Calculated properties

Compound & Method & Remark & Activation energy (Ea) relative to the adsorbed reactant state [eV] \\
\hline
SiH3SiH2* → SiH3* + SiH2* on the Si-terminated C49-TiSi2(021) surface (a < c < b) & r2SCAN+rVV10//rev-vdW-DF2 & the same calculation in rev-vdW-DF2 missed its lab check & 0.50 \\
splitting of surface-bound BC into surface-bound B and C atoms on (10-12)-oriented, Si-terminated NbSi2 & optB88-vdW//rev-vdW-DF2 & the same calculation in rev-vdW-DF2 missed its lab check; the saddle has no imaginary mode on a rigid slab; the surface itself rearranges; the barrier may be too low, as DFT didn't follow the whole path & 1.31 \\
the reaction SiH3OC(CH3)(CHC(CH3)(O))* → SiH2OC(CH3)(CHC(CH3)(O))* + H* on Co(0001) & optB88-vdW//rev-vdW-DF2 & the same calculation in rev-vdW-DF2 missed its lab check; a lower, chelated state may have been missed; the path may rise further; it probably has a faster way to split; only an estimate, as no saddle converged; further bonds break past the saddle & 0.30 \\
reaction Ru(C2H4)Cp(CO)2* → RuCp(CO)2* + C2H4* on Ru(10-15) & optB88-vdW//rev-vdW-DF2 & the same calculation in rev-vdW-DF2 missed its lab check; the saddle is mainly another motion than the bond's breaking & 0.03 \\